First-principles data

AlSCl (space group P3m1) by HSE => computed band gap 4.92 eV
MgMn(CO3)2 (space group R-3) by r²SCAN+U => atomic volume 9.8 Å³ per atom
MoBr₃ (molybdenum tribromide) (space group C2/m) by HSE => computed direct band gap 2.90 eV
Cs₂NiO₃ (space group Cmcm) by r²SCAN+U => maximum on-site magnetic moment 1.86 μ_B, spontaneous magnetization 0.00 T, energy of the lowest non-ferromagnetic order relative to the ferromagnetic state -246 meV per magnetic atom
AgIrF₆ (space group P-1) by r²SCAN (remark: the magnetic order is undecided) => maximum on-site magnetic moment 0.81 μ_B, spontaneous magnetization 0.20 T, magnitude of the spin polarization at the Fermi level 100 %, energy of the lowest non-ferromagnetic order relative to the ferromagnetic state 3.2 meV per magnetic atom
LiSnP (space group R-3m) by rev-vdW-DF2 => net magnetic moment μ 0.00 Bohr magnetons per atom
rock-salt scandium nitride by GGA-PBE => modulus of elasticity in shear 156 GPa, Young's modulus E 372 GPa
ThIr (space group Pnma) by r²SCAN => density 14.97 g/cc, energy relative to competing phases 27 meV per atom, E_coh 7.60 eV atom⁻¹, Fermi-level density of states 0.57 per eV per atom
AcTeI (space group P2₁/c) by r²SCAN+D4 => E_f -1.83 eV atom⁻¹
In₂SnS₄ (space group Fd-3m) by r²SCAN => atomic volume 25.7 Å³ per atom
Na₆CuPd₂O₆ (space group C2/m) by r²SCAN => atomic volume 13.3 Å³ per atom
BaIn₂Te₄ (space group I-42d) by r²SCAN => computed band gap 1.08 eV
Li₂BeO₂ (space group P2₁/c) by r²SCAN => E_f -2.38 eV atom⁻¹
BaFeF4 (space group Cmc21) by r²SCAN+rVV10 => maximum on-site magnetic moment 3.36 μ_B, spontaneous magnetization 0.00 T, energy of the lowest non-ferromagnetic order relative to the ferromagnetic state -33 meV per magnetic atom [experimental value: ordered moment 4.2 μB (for Fe)]
Ti₉O (space group C2/m) by GGA-PBE => E_f -0.56 eV atom⁻¹
Zr₃Ga₂ (space group P4/mbm) by GGA-PBE => modulus of elasticity in shear 66 GPa, Young's modulus E 166 GPa